DFT results

Q: What does DFT (PBEsol) give for PSb2Sc6 (P-62m)?
A: The E_form is -0.9 eV atom⁻¹.

Q: What does mBEEF give for Ag6Al(0 0 1) surface (C2/m) (slab thickness = 12.6 Å)?
A: The mean density of states in a window of roughly ±0.2 eV centred on E_F is 0.268 states/eV per atom.

Task: estimate the HSE06 hybrid DFT result for a neutral F vacancy (site 2 of 5) in NaZr2TiF11 (C2/m) (30-atom cell).
Answer: calculated largest spacing between adjacent energy levels near the Fermi level 5.770 eV, calculated energy gap between occupied and unoccupied states 1.011 eV, net spin magnetisation per cell 3 μ_B and max. atomic spin moment m_s 1.476 μ_B

Task: estimate the HISS result for Br3LiSn(0 1 0) surface (P2_1/m) (slab thickness = 4.3 Å) (remark: doubtful: it includes the strain energy of another functional's geometry).
Answer: surface energy γ 0.1 J/m2

Task: estimate the HISS result for Cs2F4O2W (C2/m).
Answer: calculated smallest direct gap 5.132 eV

Q: What does DFT (PBEsol) give for neutral Ni on the Rh site (Ni_{Rh}) in Ba2NiRh (R3m) (pure-element reservoirs, 28-atom supercell)?
A: The energy of formation is 0.5 eV.

Task: estimate the HSEsol result for alpha-BW(1 0 0) surface (I4_1/amd) (slab thickness = 6.2 Å).
Answer: work function Φ 4.6 eV

Q: What does DFT (PBEsol) give for Si incorporated on the As sublattice (Si_{As}) in As2Ir2Sr (I4/mmm) (1 out of 10)?
A: The ΔE_sub is -0.6 eV.

Q: What does r2SCAN-L give for Al5GeRu4 (Cmmm) (remark: doubtful: it includes the strain energy of another functional's geometry)?
A: The E_form is -0.6 eV atom⁻¹.

Task: estimate the optB88-vdW result for neutral Te on the Se site (Te_{Se}) (3-fold site) in Ge3SSeTe (P1) (pure-element reservoirs, 36-atom supercell) (remark: doubtful: it includes the strain energy of another functional's geometry).
Answer: energy of formation 0.5 eV

Task: estimate the HSE06 hybrid DFT result for Cu5In(1 0 0) surface (Cmmm) (slab thickness = 7.6 Å) (remark: doubtful).
Answer: mean density of states in a window of roughly ±0.2 eV centred on E_F 0.260 states/eV per atom

Q: What does r2SCAN meta-GGA give for the (11-20) surface of PdS (P63/mmc) (7.2 Å film) (remark: doubtful: it includes the strain energy of another functional's geometry)?
A: The surface energy γ is 0.6 J/m2.

Q: What does HSE06 hybrid DFT give for CuO3V (Cm)?
A: The calculated energy gap is 2.0 eV.

Task: estimate the r2SCAN meta-GGA result for TaRhCu4 (F-43m).
Answer: mean density of states in a window of roughly ±0.4 eV centred on E_F 0.385 states/eV per atom

Task: estimate the r2SCAN+D3(BJ) result for Ag2CdP2S6 (C2/c).
Answer: volume per atom 21 Å^3/atom

Q: What does PBEsol+U give for S incorporated on the F sublattice (S_{F}) in a sheet of F2O2U (1 out of 14)?
A: The net spin magnetisation per cell is 1 μ_B and the max. atomic spin moment m_s is 0.639 μ_B.

Task: estimate the rev-vdW-DF2 result for Ir3Rh5Co8 (P3m1).
Answer: mean density of states in a window of roughly ±0.4 eV centred on E_F 1.246 states/eV per atom, near-E_F spin polarization -22.67 % and max. atomic spin moment m_s 1.763 μ_B

Task: estimate the r2SCAN+rVV10 result for Co incorporated on the Ti sublattice (Co_{Ti}) in 1T-Se2Ti (P-3m1) (1 out of 9).
Answer: ΔE_sub 3.5 eV

Q: What does DFT-LDA give for a neutral Zn vacancy (site 1 of 2) in MgCdZnO3 (P2/m) (24-atom cell, from the pure elements) (remark: doubtful: it includes the strain energy of another functional's geometry)?
A: The energy of formation is 3.9 eV.

Task: estimate the DFT (PBEsol) result for In substituting for Ge (4-fold site) in La2AgZn4Ge3 (C222) (1 in 9).
Answer: ΔE_sub 0.1 eV

Task: estimate the r2SCAN meta-GGA result for SnTiZr(10-10) surface (P-62m) (slab thickness = 12.9 Å).
Answer: work function Φ 3.8 eV

Q: What does PET-OMat-S (machine-learned potential) give for Ag2GeSiSr (I4mm)?
A: The E_form is -0.3 eV atom⁻¹.

Q: What does HSE06+D3 give for BaBi2O4 (R-3m)?
A: The volume per atom is 21 Å^3/atom.

Q: What does DFT-LDA give for I5In4Rb(1 0 0) surface (I4/m) (slab thickness = 10.9 Å)?
A: The E_vac − E_CBM is 3.0 eV.

Task: estimate the WC result for CoMoP2 (P6_3/mmc) (remark: doubtful).
Answer: mean density of states in a window of roughly ±0.2 eV centred on E_F 0.474 states/eV per atom

Q: What does DFT (PBEsol) give for Cu2MgS4Si (I-42m)?
A: The elastic stiffness coefficient c13 is 69.33 GPa, the elastic stiffness coefficient c33 is 101.9 GPa, the elastic stiffness coefficient c44 is 40.93 GPa, the VRH Poisson's ratio is 0.340, the speed of sound (longitudinal, polycrystalline) is 5.960 km s⁻¹ and the transverse elastic wave velocity in the polycrystal is 2.935 km s⁻¹.

Task: estimate the rMS-RPBEl result for ordered Ge0.5Si0.5C (Ama2) (remark: doubtful: it includes the strain energy of another functional's geometry).
Answer: E_form 0.8 eV atom⁻¹

Q: What does TM give for HfN4NbZr2(11-20) surface (R-3m) (slab thickness = 8.0 Å)?
A: The mean density of states in a window of roughly ±0.2 eV centred on E_F is 0.585 states/eV per atom.

Q: What does r2SCAN meta-GGA give for the neutral Mo vacancy (V_{Mo}) in ordered W0.5Mo0.5Si (P4mm) (32-atom host supercell)?
A: The mean density of states in a window of roughly ±0.4 eV centred on E_F is 0.350 states/eV per atom.

Q: What does DFT (PBEsol) give for Be3Ge4MgP8 (C2)?
A: The volume per atom is 18 Å^3/atom.

Task: estimate the r2SCAN+D3(BJ) result for a 2D form of Br2Cd (R-3m) (layer count 2) (remark: doubtful).
Answer: harmonic average of the effective mass of holes over crystal directions 0.946 m₀

Q: What does DFT-LDA give for neutral P on the As site (P_{As}) (site 2 of 3) in As3In6N2P (P1) (pure-element reservoirs, 24-atom supercell) (remark: doubtful: it includes the strain energy of another functional's geometry)?
A: The energy of formation is 0.0 eV.